Calculated properties

Task: estimate the result of a mean-field microkinetic model on rev-vdW-DF2 (worse than guessing on published processes) for the thermal Ni(dmap)2/O2/NH3 ALD process for Ni on Ni(111) (doses: 10 Pa for 2 s then 100 Pa for 10 s then 100 Pa for 10 s, with 5 s purges, dmap: 1-dimethylamino-2-propoxide) (remark: this model missed its lab check; may miss an oxide, with no Hubbard U; the model has no sink for the precursor's carbon, so any that stays limits growth; saturation is unsure, as dense layers rebuild the surface; rests on which adsorbates are assumed to crowd each other; the precursor may go on decomposing, so the real window may end far lower; the film may be impure).
Answer: lowest temperature of the ALD window (scanned from 50 to 400 °C) 250 °C